1. Nb4AlC3 [P6_3/mmc]: MVS N(E) within ~0.4 eV of EF 0.310 states/eV per atom
2. Ti2AlN [P6_3/mmc], H substituting for N (H_N), 1 out of 8: BLYP N(E) within ~0.4 eV of EF 0.537 states/eV per atom
3. Ta2Cu3 [I4/mmm]: MS-B86bl N(E) within ~0.4 eV of EF 0.759 states/eV per atom
4. Mg14NiSn [Amm2], neutral Mg vacancy (V_Mg) (site 1 of 7), supercell of 32 atoms: r²SCAN N(E) within ~0.4 eV of EF 0.380 states/eV per atom
5. L12 NbRu3, Co substituting for Ru (Co_Ru), 8.33% Co substitution: r²SCAN N(E) within ~0.4 eV of EF 1.059 states/eV per atom
6. Hf2SnSe4Te2 [P3m1], Bi substituting for Hf (Bi_Hf) (next to 6 Se), 1 out of 8: rVV10 N(E) within ~0.4 eV of EF 0.333 states/eV per atom
7. Co3N [P6322], O substituting for N, 1 in 6: r²SCAN N(E) within ~0.4 eV of EF 0.900 states/eV per atom, spin polarisation near the Fermi level -61.83 %, total spin magnetic moment of the cell 27.82 μB, maximum site-projected spin moment 2.014 μB
8. Mo2Co2Ni3Si8 [R3m]: GGA-PBEsol N(E) within ~0.4 eV of EF 0.450 states/eV per atom
9. RhNi3Al4 [P4/mmm], Mn substituting for Ni (Mn_Ni) (site 1 of 2), 1 out of 12: r²SCAN N(E) within ~0.4 eV of EF 0.464 states/eV per atom
10. Nb2Al3Pt3 [Pmmn]: r2SCAN+D3(BJ) N(E) within ~0.4 eV of EF 0.599 states/eV per atom
11. Y3NiSn5 [P31m], Bi substituting for Sn (Bi_Sn) (9-fold site), 1 out of 15: rev-vdW-DF2 N(E) within ~0.4 eV of EF 0.605 states/eV per atom
12. La3Au2Cu4 [C2/m], neutral La-on-Au antisite, 27-atom cell: GGA-PBEsol N(E) within ~0.4 eV of EF 0.744 states/eV per atom
13. CuCd6InO8 [P-42m]: r²SCAN N(E) within ~0.4 eV of EF 0.153 states/eV per atom, spin polarisation near the Fermi level -58.14 %, maximum site-projected spin moment 0.433 μB
14. MgIr2Sn2 [Pmmn]: r2SCAN-L N(E) within ~0.4 eV of EF 0.402 states/eV per atom
15. Ir2Pd2Co3NiSi4 [Fmm2]: PBEsol+SOC N(E) within ~0.4 eV of EF 0.913 states/eV per atom
16. MnIn2SnO6 [R-3]: r²SCAN (remark: not the ground state) N(E) within ~0.4 eV of EF 0.135 states/eV per atom, spin polarisation near the Fermi level 98.72 %, maximum site-projected spin moment 4.405 μB
17. Pd14AuBi [P4/mmm], neutral Pd vacancy (V_Pd) (site 5 of 5), supercell of 32 atoms: GGA-PBEsol N(E) within ~0.4 eV of EF 1.345 states/eV per atom
18. BaCuGa3 [I4mm], neutral Cu vacancy (V_Cu), supercell of 25 atoms: HSE12s N(E) within ~0.4 eV of EF 0.378 states/eV per atom
19. Ba2Au3 [R-3m], neutral O interstitial (O_i), supercell of 35 atoms: GGA-PBEsol N(E) within ~0.4 eV of EF 0.459 states/eV per atom
20. MoSi2-type Ti2Pd [I4/mmm]: PBEsol+SOC N(E) within ~0.4 eV of EF 0.786 states/eV per atom
21. ScGaAl [P-6m2], Zn substituting for Ga (Zn_Ga), 1 out of 12: HISS N(E) within ~0.4 eV of EF 0.272 states/eV per atom
22. TiNb3Co7Cu [R3m], Ag substituting for Cu (Ag_Cu), 1 out of 4: r²SCAN N(E) within ~0.4 eV of EF 1.275 states/eV per atom
23. TaMoN [P4/nmm], Co substituting for Ta (Co_Ta), 1 out of 8: r2SCAN+rVV10 N(E) within ~0.4 eV of EF 0.319 states/eV per atom, spin polarisation near the Fermi level -7.20 %, total spin magnetic moment of the cell 3.098 μB, maximum site-projected spin moment 2.229 μB
24. SrPdSb [P63/mmc]: HSE N(E) within ~0.4 eV of EF 0.677 states/eV per atom
25. HfZrTaSe6 [P3m1]: rev-vdW-DF2 N(E) within ~0.4 eV of EF 0.287 states/eV per atom
26. WPt [Amm2]: HSE N(E) within ~0.4 eV of EF 0.404 states/eV per atom
27. Nb2AlSb3 [P-4m2], neutral Al-on-Sb antisite (8-fold site), 24-atom cell: r2SCAN+SOC N(E) within ~0.4 eV of EF 0.329 states/eV per atom
28. Na16Ba6N [Im-3m]: SG4 N(E) within ~0.4 eV of EF 0.817 states/eV per atom
29. Ir3Co [P-6m2], Ru substituting for Co (Ru_Co), 1 out of 9: vdW-DF2 N(E) within ~0.4 eV of EF 1.264 states/eV per atom, spin polarisation near the Fermi level -0.67 %, total spin magnetic moment of the cell 13.14 μB, maximum site-projected spin moment 1.545 μB
30. ZrTiMoIr [F-43m], Hf substituting for Ti, 1 in 8: GGA-PBEsol N(E) within ~0.4 eV of EF 0.751 states/eV per atom
31. Yb3InC [Pm-3m]: r2SCAN+rVV10 N(E) within ~0.4 eV of EF 5.370 states/eV per atom
32. Ru4Rh5 [I4/mmm], Pd substituting for Rh (Pd_Rh) (next to 8 Rh and 4 Ru), 1 out of 15: r2SCAN+rVV10 N(E) within ~0.4 eV of EF 0.941 states/eV per atom